Simulation summary

crystal  system  method  remark  result
gas-phase reaction SiH2Cl2 + NH3 → SiH2Cl(NH2) + HCl  -  CCSD(T)//PBE0-D3(BJ)  -  enthalpy of reaction at 298 K 25.7 kJ mol⁻¹
an adlayer of OH on Al-terminated θ-CuAl2(001)  1.46 nm² cell  rev-vdW-DF2  the surface itself rearranges; at best metastable in rev-vdW-DF2; may be far too high, as forms that rebuild the surface were set aside  work function at an adsorbate density of 16.4 nm⁻² 3.14 eV; average net Bader charge on each adsorbate at 16.4 nm^-2 -0.88 e
S at the Ir(111)/3C-SiC(111) coincidence interface with Si-terminated SiC  A = 0.77 nm² per solute, coincidence lattice of 4:3 surface meshes, azimuthal rotation 30°, SiC strained by 1.9% and 1.9%  RPBE  the same calculation in r2SCAN missed its lab check; an idealized interface, with no sites tried inside the SiC; the conductor would break within itself first  solute-induced change in the work of separation per solute atom in the Rice-Wang model, solute on the Ir side after fracture (negative = embrittling) -3.60 eV
V_O-2H complex in a-InGaZnO with In:Ga:Zn = 2:1:2  -  HSE06  a learned potential made the glass; not checked against measurements; a larger cell would probably lower r2SCAN's barrier at some sites  standard deviation σ among sites of the smallest one-hop energy barrier for converting two metal-bonded hydrogen atoms into one metal-bonded hydrogen atom and a hydroxyl at charge 0 0.35 eV; H2 formation barrier standard deviation over sites (lowest single hop from two metal-bound H, defect charge 0) 0.40 eV
RhCp(CO)2 adsorbed on Rh(111) precovered with 5.1 O per nm²  1.57 nm² of surface per periodic cell  rev-vdW-DF2  -  minimum Rh(ads)-Rh(surf) bond distance 2.61 Å; closest C(ads)–Rh(surf) contact 1.94 Å; d_max(Rh-C) within the adsorbate 2.31 Å; maximum C-C bond length within the adsorbate 1.44 Å; d_C–O of the adsorbed species 1.18 Å
CCCHCHCCO* dissociation into CCHCHCC* and CO* on Mo(111)  -  harmonic transition-state theory on rev-vdW-DF2  this method missed its lab check on barriers; the saddle has no imaginary mode on a rigid slab; a lower minimum than the products' lies just after the saddle  log10 of the reverse rate coefficient in s⁻¹ per surface site at 300 °C, for unit coverages of the reacting species 10.7
a 6-atom Ru cluster on monolayer h-BN  lowest form found, unreacted with the surface  HSE06+D3(BJ)//r2SCAN+rVV10  the same calculation in r2SCAN+rVV10 missed its lab check; the program warned about an electronic state  energy released per atom when isolated adatoms aggregate into the cluster (positive if exothermic) 2.15 eV; E_b/n relative to isolated gas-phase atoms (positive = bound) 2.92 eV; fragmentation energy into adsorbed clusters of 4 and 2 atoms 4.85 eV
chlorine-passivated silicon (001) surface with 2×1 periodicity  reaction SiCl2(g) + Cl* → SiCl3* (insertion in a surface bond) at a surface Ge atom next to Si, cell cross-section 2.36 nm² parallel to the surface  transition-state theory on ωB97M-V//r2SCAN+rVV10  not checked against measurements  log10(rate/s⁻¹) per free site from the gas at 1 Torr, 400 °C 0.1; log10(rate/s⁻¹) per free site from the gas at 1 Torr, 600 °C 0.4; log10(rate/s⁻¹) per free site from the gas at 1 Torr, 800 °C 0.7; log10(rate/s⁻¹) per free site from the gas at 1 Torr, 1000 °C 0.9; log10 k (s⁻¹) for barrier crossing from the adsorbed state, 400 °C 8.8; log10 k (s⁻¹) for barrier crossing from the adsorbed state, 600 °C 9.5
(42-61) twin boundary in ruthenium with the hexagonal close-packed structure  -  r2SCAN  -  largest cavity radius, center to nearest nucleus 2.07 Å
gaseous [SiCl2]2  -  PBE0-D3(BJ)  -  electric dipole moment 1.48 D; HOMO eigenvalue -7.07 eV; calculated HOMO-LUMO separation 3.42 eV; zero point energy 20.4 kJ mol⁻¹; entropy at 298 K and standard pressure 410 J/(mol K); harmonic IR peak position of the most intense band 570 cm^-1
bixbyite indium oxide  W on the In site complexed with C on the O site, charge +1, C1 symmetry, local vibrational mode: the 2nd highest of 2, mostly of atoms other than the defect's C  r2SCAN  may lie within the host's longitudinal optical band  mode kinetic energy fraction on O at 2.71 Å from the defect's C 0.34; normalised kinetic energy distribution (KED) weight of the O atom contributing more to the mode out of 2 nearby 0.20; squared amplitude of the normalized mass-weighted eigenvector on a nearby O atom (smaller value of 2 such atoms) 0.12
amorphous Si3N4 with 4.3×10¹⁴ cm⁻² NH2 and 4.3×10¹⁴ cm⁻² NH  reaction N-H* + GeCl4 → N-GeCl3* + HCl, cell footprint 1.16 nm²  optB88-vdW//r2SCAN+rVV10  r2SCAN+rVV10 missed its lab check on barriers; its edge-sharing tetrahedra may be unusually reactive; one patch of a glass that a learned potential made; the slab has a lower form  TS energy relative to separated reactants -0.45 eV
electron-impact cracking of W(CO)2(NO) gas to W(CO)2⁺ + NO + 2e⁻  -  ωB97M-V//ωB97X-D3(BJ)  not checked against measurements; unsure, as CCSD(T) disagrees; a ground state's spin is unsure  thermochemical threshold at 0 K 10.05 eV
amorphous In-Ga-Zn oxide (In:Ga:Zn = 2:1:3)  O atom (neighbours Ga at 1.90 Å (which has 5 O), In at 2.04 Å (5 O), In at 2.15 Å (6 O), Zn at 2.36 Å (4 O); 2.34 Å from the defect) at interstitial H (charge -1; as H on metal; nearest metals Zn at 1.6 Å, Zn at 1.7 Å, In at 2.9 Å, In at 3.1 Å and Zn at 3.3 Å)  r2SCAN  such values missed their lab check; a learned potential made the glass; usually not the lowest form at this charge; the sign means little, as η is near 1  ¹⁷O quadrupolar coupling constant C_Q -4.06 MHz; EFG asymmetry parameter η 0.99
aqueous conversion of [TiO(CH4N2O)(OH)2(H2O)2] (octahedral, singlet, ligand bound by 1 carbonyl O) to [Ti(CH4N2O)(OH)4] (trigonal bipyramidal, singlet, ligand bound by 1 carbonyl O)  balanced by liquid water; ligand, in any protonation state: urea  ωB97M-V/SMD//B3LYP-D4 with 12 explicit outer waters and a learned potential's vibrations  not checked against measurements; unsure by about 10 kJ/mol  standard Gibbs energy change (ΔG°, 25 °C) 3.0 kJ mol⁻¹
RhCl(CO) adsorbed on Si-terminated MnP-type RhSi(011) (axes b < a < c)  -  optB88-vdW//rev-vdW-DF2  the same calculation in rev-vdW-DF2 missed its lab check; some starts fell apart, so it may be short-lived  reaction energy of formation from solid rhodium and the gases CH4, H2O, HCl and H2 0.00 eV